compound & system & functional & remark & highest harmonic eigenfrequency of the guest with the glass immobilised [cm^-1] & 2nd highest harmonic eigenfrequency of the guest with the glass immobilised [cm^-1] & 3rd highest guest harmonic frequency in the frozen-host approximation [cm^-1] & 4th highest harmonic frequency of the guest (host atoms fixed) [cm^-1] & 5th highest harmonic frequency of the guest (host atoms fixed) [cm^-1] & 6th highest harmonic frequency of the guest (host atoms fixed) [cm^-1] \\
\hline
amorphous TiSi2O6 & one H2O molecule, at one cell's bottleneck, in a ring of 1 Ti, 5 Si and 6 O atoms, centred 1.7 Å from the nearest atom of the undisturbed glass, closest contact H to O 1.68 Å, at the transition state & r2SCAN+rVV10 & a learned potential made the glass & 3760 & 3410 & 1600 & 780 & 610 & 420 \\
Al$_{3}$O$_{3}$N glass & one N2 molecule, at one cell's lowest site, centred 1.58 Å from the nearest atom of the undisturbed glass, closest contact N to Al 2.13 Å, at rest & r2SCAN+rVV10 & a learned potential made the glass; bonds of the glass change; for the intact gas, which may also react with the glass & 2460 & 370 & 310 & 270 & 230 & 170 \\